Within SOGGA11, CuGa<sub>4</sub>MnSe<sub>8</sub> in R3m is found to have an average DOS within approximately ±0.4 eV of the Fermi level of 0.239 states/eV per atom, a spin polarization P close to the Fermi level of 28.18 % and a maximum site-projected spin moment of 3.688 μB.

Within optB88-vdW, As<sub>8</sub>Te<sub>3</sub> in R-3m (-4.5% biaxial strain in the (0001) plane, other dimensions held) is found to have an average DOS within approximately ±0.4 eV of the Fermi level of 0.244 states/eV per atom.

Within hybrid DFT (HSE06), TaNb<sub>2</sub>Mo<sub>3</sub> in I4/mmm (I4/mmm order with 67% unlike pairs) is found to have an average DOS within approximately ±0.4 eV of the Fermi level of 0.608 states/eV per atom.

Nb3Ru6AlAg2 in Immm was studied in HSE03 (remark: doubtful: the average over energy may be far from the value at the Fermi level itself, and can even change the other way), where its average DOS within approximately ±0.4 eV of the Fermi level equals 0.714 states/eV per atom.

Ir<sub>4</sub>Pt<sub>6</sub>Ni<sub>2</sub>CuAu<sub>3</sub> in P1 (on the lattice of Co4Pt6Ni2CuAu3) was studied in hybrid DFT (HSE06), where its average DOS within approximately ±0.4 eV of the Fermi level equals 0.676 states/eV per atom.

Within DFT (PBEsol), Zr<sub>5</sub>TaRu<sub>8</sub>Ga<sub>2</sub> in P2/m (+2.4% biaxial strain in the (100) plane) is found to have an average DOS within approximately ±0.4 eV of the Fermi level of 0.311 states/eV per atom, a strain energy of 18.19 meV/atom and a direction-averaged in-plane stress σ<sub>ip</sub> (positive for tension) of 7.477 GPa.

Within DFT-LDA, NbB<sub>12</sub> in Fm-3m is found to have an average DOS within approximately ±0.4 eV of the Fermi level of 0.148 states/eV per atom.

TaCu6Al5 in Cmmm was studied in SCAN+rVV10, where its average DOS within approximately ±0.4 eV of the Fermi level equals 0.368 states/eV per atom.

Within BEEF-vdW, La<sub>4</sub>AgPdSn<sub>8</sub> in Cm is found to have an average DOS within approximately ±0.4 eV of the Fermi level of 0.430 states/eV per atom.

TaNbZr<sub>2</sub>Se<sub>6</sub>Te<sub>2</sub> in P3m1 (on the lattice of TaNbPt2Se6Te2) was studied in r²SCAN+rVV10, where its average DOS within approximately ±0.4 eV of the Fermi level equals 0.396 states/eV per atom.

Al3B3Sb4As2 in P3m1 (-1.6% biaxial strain in the (0001) plane) was studied in MN15-L, where its average DOS within approximately ±0.4 eV of the Fermi level equals 0.112 states/eV per atom.

HfNbSnS<sub>6</sub> in P-31m was studied in DFT-LDA, where its average DOS within approximately ±0.4 eV of the Fermi level equals 0.362 states/eV per atom.

HfTiTa2Si8 in P2 was studied in DFT-LDA, where its average DOS within approximately ±0.4 eV of the Fermi level equals 0.277 states/eV per atom.

ZrNbW4Cr2N4 in I4mm (+2.4% uniaxial strain along [001]) was studied in DFT-LDA, where its average DOS within approximately ±0.4 eV of the Fermi level equals 0.388 states/eV per atom.

Ni<sub>9</sub>AlSn<sub>2</sub> in P4/mmm was studied in DFT (PBEsol), where its average DOS within approximately ±0.4 eV of the Fermi level equals 0.958 states/eV per atom.

HfZrCu<sub>2</sub>Ga<sub>2</sub> in P-6m2 (-0.5% uniaxial strain along [0001]) was studied in optB88-vdW, where its average DOS within approximately ±0.4 eV of the Fermi level equals 0.674 states/eV per atom.

Within HISS, Mg<sub>3</sub>HfTi<sub>2</sub>Ag<sub>6</sub> in Cmmm (+2% uniaxial strain along [100], other dimensions held) is found to have an average DOS within approximately ±0.4 eV of the Fermi level of 0.387 states/eV per atom, a spin polarization P close to the Fermi level of 2.56 % and a maximum site-projected spin moment of 1.357 μB.

Ru<sub>3</sub>Pd<sub>3</sub>Al<sub>5</sub>In in Cmm2 was studied in DFT (r2SCAN), where its average DOS within approximately ±0.4 eV of the Fermi level equals 0.224 states/eV per atom.

Nb<sub>7</sub>Co<sub>6</sub> mu phase was studied in WC, where its average DOS within approximately ±0.4 eV of the Fermi level equals 1.099 states/eV per atom.

VWO<sub>5</sub> in C2/c was studied in DFT-LDA, where its average DOS within approximately ±0.4 eV of the Fermi level equals 0.368 states/eV per atom.

Within MS1, fcc zirconium is found to have an average DOS within approximately ±0.4 eV of the Fermi level of 1.439 states/eV per atom.

Within WC, TaMoW<sub>2</sub>Co<sub>8</sub> in P3m1 (remark: doubtful: the average over energy may be far from the value at the Fermi level itself, and can even change the other way) is found to have an average DOS within approximately ±0.4 eV of the Fermi level of 1.466 states/eV per atom.

Within hybrid DFT (HSE06), TaW<sub>2</sub>Mo<sub>13</sub> in P4/mmm (remark: doubtful) is found to have an average DOS within approximately ±0.4 eV of the Fermi level of 0.422 states/eV per atom.

Ag<sub>4</sub>Al<sub>3</sub>GaTe<sub>8</sub> in Cm (-3% uniaxial strain along [001]) was studied in DFT (r2SCAN), where its average DOS within approximately ±0.4 eV of the Fermi level equals 0.070 states/eV per atom, its strain energy equals 4.139 meV/atom and its σ<sub>uniaxial</sub> (tensile > 0) equals -1.411 GPa.